[r2SCAN molecular dynamics] pristine (100) facet of TiN, one impact of a neutral 25 eV Cl atom, normally incident, impact parameters 1.08 Å (N, at the top) and 1.12 Å (Ti, 0.2 Å below the top), 0 K, depth zero at the highest host atom, positive inward, negative outward (remark: one trajectory, not a mean): projectile–nearest-atom separation at 41.5 fs = 2.00 Å, projectile–nearest-atom separation at 63.1 fs = 2.78 Å, projectile–nearest-atom separation at 98.7 fs = 2.49 Å, projectile–nearest-atom separation at 128.5 fs = 3.07 Å, projectile–nearest-atom separation at 144.7 fs = 3.24 Å, projectile–nearest-atom separation at 183.3 fs = 4.13 Å